{"compound": "FeIr2", "space_group": "P-3m1, #164", "system": "Co_Fe defect, substitution level 1/9", "method": "PBEsol", "density of electronic states g(E) within roughly 0.4 eV on either side of the Fermi level [states/eV per atom]": 1.078, "DOS spin polarization near EF [%]": -2.69, "total spin magnetic moment of the cell [μ_B]": 19.55, "largest local magnetic moment (spin contribution) [μ_B]": 2.380}
{"compound": "lanthanum aluminum germanide (LaAlGe)", "space_group": "P63/mmc, #194", "system": "In_Al defect, substitution level 1/12", "method": "PBEsol", "density of electronic states g(E) within roughly 0.4 eV on either side of the Fermi level [states/eV per atom]": 0.392}